{"formula": "the gas-phase dissociative electron attachment e⁻ + HfCl3(hmds) → HfCl2(hmds)⁻ + Cl", "case": "hmds: bis(trimethylsilyl)amido", "xc": "B2GP-PLYP-D3(BJ)//ωB97X-D3(BJ)", "remark": "not checked against measurements", "thermochemical threshold energy at 0 K [eV]": 4.28}
{"formula": "the gas-phase dissociative ionization e⁻ + GaCpCl2 → GaCl2 + Cp⁺ + 2 e⁻", "xc": "CCSD(T)//ωB97X-D3(BJ)", "remark": "not checked against measurements", "thermochemical threshold energy at 0 K [eV]": 11.12}
{"formula": "the gas-phase dissociative electron attachment e⁻ + GeCl3(hfac) → GeCl3⁻ + hfac", "case": "hfac: hexafluoroacetylacetonato", "xc": "r2SCAN-D4//ωB97X-D3(BJ)", "remark": "not checked against measurements", "thermochemical threshold energy at 0 K [eV]": -0.99}
{"formula": "gas-phase ion-pair formation e⁻ + NbF5(PMe3) → NbF4(PMe3)⁺ + F⁻ + e⁻", "xc": "ωB97M-V//ωB97X-D3(BJ)", "remark": "not checked against measurements", "thermochemical threshold energy at 0 K [eV]": 8.71}
{"formula": "gas-phase ion-pair formation e⁻ + Ti(NMe2)3(SMe) → Ti(NMe2)2(SMe)⁻ + NMe2⁺ (rearranged) + e⁻", "xc": "ωB97M-V//ωB97X-D3(BJ)", "remark": "not checked against measurements", "thermochemical threshold energy at 0 K [eV]": 8.44}
{"formula": "gas-phase dissociative ionization e⁻ + Co(CO)2(NO)(PMe3) → Co(CO)2(NO)⁺ + PMe3 + 2 e⁻", "xc": "PBE0-D3(BJ)//ωB97X-D3(BJ)", "remark": "not checked against measurements", "thermochemical threshold energy at 0 K [eV]": 9.37}
{"formula": "reaction Cr(C2H4)(CO)4(g) + e⁻ → Cr(C2H4)(CO)3⁺(g) + CO(g) + 2e⁻", "xc": "ωB97M-V//ωB97X-D3(BJ)", "remark": "not checked against measurements; far from the other functionals; a ground state's spin is unsure", "thermochemical threshold energy at 0 K [eV]": 7.39}
{"formula": "the gas-phase dissociative ionization e⁻ + NbF5(OMe2) → NbF4(OMe2) + F⁺ + 2 e⁻", "xc": "PBE0-D3(BJ)//ωB97X-D3(BJ)", "remark": "not checked against measurements", "thermochemical threshold energy at 0 K [eV]": 22.69}